Computed values

[r2SCAN] Li3CuV4O12 (C2): energy of formation = -2.38 eV/atom